Simulation summary

## amorphous InGaZnO4 (cooled at 270 K/ps), O atom (bonded to 2 In and 1 Ga; 2.74 Å from the defect) at an O vacancy holding one H (charge -1; as H on metal; the missing O was bonded to 2 In and 1 Ga; nearest metals In at 1.8 Å, Ga at 2.1 Å, In at 2.4 Å, In at 3.5 Å and Ga at 3.5 Å)
r2SCAN meta-GGA results
remark: not checked against measurements; a learned potential made the glass; it may ionize in a larger cell; metals trap two of the electrons, and in HSE06 such forms are almost never as stable as charge +1; without the cell's charged background, about 0.2 eV higher per unit of positive charge; with the core hole its sign may differ
O 1s binding energy shift without final-state effects, relative to the O average in the defect-free film: -0.45 eV
O 1s binding energy shift in the initial-state approximation, relative to the same atom without the defect: -0.14 eV